We ran r2SCAN on NiAs-type NiTe [P63/mmc, #194] (uniaxial [0001] strain of -2%) and found that its average DOS within approximately ±0.2 eV of the Fermi level is 0.582 states/eV per atom.

When GaCuO2 [I4mm, #107] (at 4 GPa) is calculated with PBE+D3(BJ) (remark: doubtful: the average over energy may be far from the value at the Fermi level itself, and can even change the other way), the average DOS within approximately ±0.2 eV of the Fermi level is 0.417 states/eV per atom.

We ran vdW-DF-C09 on Ge2SbGaTe5 [P3m1] (+3% biaxial strain in the (0001) plane) (remark: doubtful) and found that its average DOS within approximately ±0.2 eV of the Fermi level is 0.200 states/eV per atom.

We ran optB88-vdW on Ge2C3 [R3m] (-1% biaxial strain in the (0001) plane) and found that its average DOS within approximately ±0.2 eV of the Fermi level is 0.151 states/eV per atom.

We ran LDA+SOC on Ni2PdPtSi4 [Pm, #6] and found that its average DOS within approximately ±0.2 eV of the Fermi level is 0.339 states/eV per atom.

We ran PBE on SnNiCu2 [Cmcm, #63] (+1% biaxial (001) strain at constant perpendicular cell length) and found that its average DOS within approximately ±0.2 eV of the Fermi level is 0.479 states/eV per atom, its E(ε) − E(0) is 2.025 meV/atom and its mean in-plane normal stress in the tension-positive convention is 2.572 GPa.

We ran LDA on SnSi3Ge4 [R3m] (-2.4% biaxial strain in the (10-10) plane) and found that its average DOS within approximately ±0.2 eV of the Fermi level is 0.079 states/eV per atom, its E(ε) − E(0) is 13.15 meV/atom and its mean in-plane normal stress in the tension-positive convention is -3.952 GPa.

We ran PBE on BiCd2 [Fd-3m, #227] and found that its average DOS within approximately ±0.2 eV of the Fermi level is 0.471 states/eV per atom.

We ran PBE on omega-phase Nb (remark: doubtful: the k-mesh, or the interpolation on it, may be too coarse) and found that its average DOS within approximately ±0.2 eV of the Fermi level is 0.998 states/eV per atom.

When MoTiCN [P3m1, #156] (-1.2% equibiaxial strain in (10-10)) is calculated with PBEsol, the average DOS within approximately ±0.2 eV of the Fermi level is 0.356 states/eV per atom, the E(ε) − E(0) is 6.709 meV/atom and the mean in-plane normal stress in the tension-positive convention is -8.928 GPa.

We ran r2SCAN on RuSnPb2O6 [P4/mmm, #123] (at 12 GPa) and found that its average DOS within approximately ±0.2 eV of the Fermi level is 0.207 states/eV per atom, its spin polarisation of the electronic states near the Fermi level is -90.20 % and its maximum atom-resolved spin moment is 1.399 Bohr magnetons.

When PbBi2Y [P4/mmm, #123] is calculated with PBEsol, the average DOS within approximately ±0.2 eV of the Fermi level is 0.557 states/eV per atom and the Fermi velocity averaged over the Fermi surface is 7.245 10⁵ m/s.

We ran PBEsol on a sheet of NbOS and found that its average DOS within approximately ±0.2 eV of the Fermi level is 1.188 states/eV per atom.

We ran LDA on PtSSe [P-3m1, #164] (remark: doubtful) and found that its average DOS within approximately ±0.2 eV of the Fermi level is 0.203 states/eV per atom.

We ran vdW-DF-cx on Zn2CuNi [Pmmm, #47] (-1.2% equibiaxial strain in (010)) and found that its average DOS within approximately ±0.2 eV of the Fermi level is 0.387 states/eV per atom, its Fermi velocity averaged over the Fermi surface is 6.770 10⁵ m/s, its E(ε) − E(0) is 0.549 meV/atom and its mean in-plane normal stress in the tension-positive convention is -0.437 GPa.

We ran PBEsol on zincblende HfN (+2.4% equibiaxial strain in (001)) and found that its average DOS within approximately ±0.2 eV of the Fermi level is 0.329 states/eV per atom, its Fermi velocity averaged over the Fermi surface is 7.346 10⁵ m/s, its E(ε) − E(0) is 15.12 meV/atom and its mean in-plane normal stress in the tension-positive convention is 7.039 GPa.

When Cd5SeTe4 [I4/mmm] (at 2 GPa) is calculated with LDA, the average DOS within approximately ±0.2 eV of the Fermi level is 0.424 states/eV per atom.

We ran PBE on WN [C2/m, #12] and found that its average DOS within approximately ±0.2 eV of the Fermi level is 0.193 states/eV per atom, its Fermi velocity averaged over the Fermi surface is 5.686 10⁵ m/s and its energy relative to the P63mc phase is 87.64 meV/atom.

When CaZn2Ga2 [P4/nmm] is calculated with PBE, the average DOS within approximately ±0.2 eV of the Fermi level is 0.326 states/eV per atom.

We ran LDA on Ti3TaSi4 [Pmmm, #47] (uniaxial [100] strain of +0.8%) and found that its average DOS within approximately ±0.2 eV of the Fermi level is 0.574 states/eV per atom, its E(ε) − E(0) is 0.485 meV/atom and its longitudinal stress in uniaxial tension (+) or compression (−) is 1.242 GPa.

We ran PBEsol on Ru2CaSrO6 [I-42m, #121] (at 4 GPa) and found that its average DOS within approximately ±0.2 eV of the Fermi level is 0.615 states/eV per atom, its spin polarisation of the electronic states near the Fermi level is -18.52 % and its maximum atom-resolved spin moment is 0.791 Bohr magnetons.

We ran PBE on Co3Fe4 [R-3m, #166] and found that its average DOS within approximately ±0.2 eV of the Fermi level is 1.118 states/eV per atom, its spin polarisation of the electronic states near the Fermi level is -60.85 % and its maximum atom-resolved spin moment is 2.575 Bohr magnetons.

We ran PBE on MoNbN2 [Imm2, #44] and found that its average DOS within approximately ±0.2 eV of the Fermi level is 0.372 states/eV per atom.

We ran PBE on PdReAs [P-62m, #189] and found that its average DOS within approximately ±0.2 eV of the Fermi level is 0.786 states/eV per atom.